First-principles data

Crystal & Symmetry & System & Method & Result \\
\hline
Tl2BaTa2O7 & I4/mmm & - & r2SCAN & distance to the next valence band 0.00 eV \\
Ca$_{2}$NiPtP$_{2}$ & #26 & - & r2SCAN & permittivity at 633 nm (ε1) 5.5; permittivity at 633 nm (ε2) 19 \\
Ca$_{2}$Rh & #139 & - & r2SCAN+rVV10 & formation energy -0.28 eV per atom \\
NaCd$_{2}$AlO$_{4}$ & #121 & - & r2SCAN + spin-orbit coupling & valence spin splitting 0.00 meV; conduction spin splitting 0.00 meV \\
V$_{5}$Ir$_{4}$Pt & #123 & 193Ir Mössbauer spectrum & r2SCAN & mean isomer shift against Ir metal 1.37 mm/s \\
NiAu3Sn6 & P21/c & - & r2SCAN & electrons per atom (filled shells, Ni 3d) 8.9; band centre from the Fermi level (filled shells, Ni 3d) -2.15 eV; electrons per atom (filled shells, Au 5d) 9.6; band centre from the Fermi level (filled shells, Au 5d) -5.20 eV; electrons per atom (filled shells, Sn 5s) 1.6; band centre from the Fermi level (filled shells, Sn 5s) -7.15 eV \\
La$_{4}$BiSb$_{2}$N$_{2}$ & #12 & - & r2SCAN+rVV10 & mean interband ε2 from 800 to 2500 nm 4.3 \\
CoIrAl$_{2}$ & #225 & - & r2SCAN & shear modulus 100 GPa; Young's modulus 258 GPa; Poisson ratio 0.29; density 10 g/cm³; hydrostatic bulk modulus 203 GPa; universal anisotropy index 0.81 \\